orthorhombic ScCuSTe (space group Pmm2, #25); DFT (PBEsol); E_form: -0.97 eV per atom